compound; case; method; remark; Ru 3d5/2 binding energy (referenced to the Fermi level, calibrated to one measured line) [eV]; ΔE_B(Ru 3d5/2) relative to the substrate line [eV]
Ru(0001)-(1×1)-H with H in all fcc hollows; "surface Ru atom (bonded to 3 H and 9 Ru, and to C of the adsorbate; level with the adsorbate-free surface's top heavy atom) beside intact adsorbed 3-hexyne, adsorption density 0.99 nm⁻²"; RPBE ΔSCF on r²SCAN+rVV10 geometries; "its lab check passed, but had no case like this; at best metastable, as a reacted form is lower; a bond of the surface opens"; 279.87; -0.12